Calculated properties

Formula; Space group; Case; Method; Remark; Result; lab value
ZrSi5N8; F-43m; -; DFT-PBEsol; -; enthalpy of formation -1.1 eV atom⁻¹; -
berndtite (stannic sulfide); P-3m1; -; DFT (LDA); -; calculated direct gap Eg,dir 1.600 eV; smallest direct gap = 2.88 eV (CdI2 type, single crystal, forbidden direct transitions, optical absorption)
Na2MnVF7; Imma; -; PBE+U; -; enthalpy of formation -3.1 eV atom⁻¹; -
AgCuS (copper silver sulfide); Cmcm; -1.5% isotropic strain within the (001) plane; DFT-PBEsol; doubtful: it relaxed to a cell whose proportions differ from the given one's by over 8%; lowest zone-centre optic mode frequency (negative when imaginary) 25.13 cm^-1; -